At the r2SCAN+rVV10 level, Ba₆RhAs₂Cl₃ (No. 12) shows a distance to the next valence band of 0.00 eV.